We ran r²SCAN+rVV10 with HSE06 band edges on the cubic BAs(110)/rhombohedral KTbS2(10-14) interface (remark: 4f levels left out) and found that its Ev(film) - Ev(substrate) is 0.691 eV and its Ec(film) - Ec(substrate) is -0.695 eV.
We ran HSE06 with r²SCAN's spin-orbit shift on the Mg(OH)2/BiITe vdW heterojunction and found that its calculated energy gap of the bottom layer is 1.17 eV and its calculated energy gap of the top layer is 4.69 eV.
We ran r²SCAN+rVV10 with HSE06 band edges on the cubic SiC2N4(110)/orthorhombic HfGeTe4(010) interface and found that its Ev(film) - Ev(substrate) is -2.55 eV and its Ec(film) - Ec(substrate) is 2.36 eV.
When P63/mmc SrCuAs(0001) on P3121 Se(10-10) is calculated with r²SCAN+rVV10, the work of separation per unit area is 1.44 J/m2, the shortest distance across the interface is 2.42 Å and the interface dipole is -3.48 eV.
We ran r²SCAN on the Au3Sn/a-Al2O3 interface (remark: a learned potential made the glass; this method failed a lab check: effective work function on HfO₂) and found that its Φm,eff is 4.55 eV.
When cubic KMgF3(100) covered by orthorhombic FeAl3Si2(001) is calculated with r²SCAN+rVV10, the shortest distance across the interface is 1.80 Å and the interface dipole is 1.72 eV.
When 1L PbI2 in contact with Ag(111) is calculated with r²SCAN+rVV10 with HSE06 band edges (remark: this method failed a lab check: a barrier's change between two contacts, against spectra), the Schottky barrier Φp is 2.83 eV.
We ran r²SCAN+rVV10 with HSE06 band edges on the monoclinic As2Te3(100)/tetragonal PbTiO3(100) interface and found that its Ev(film) - Ev(substrate) is 0.857 eV and its Ec(film) - Ec(substrate) is -1.34 eV.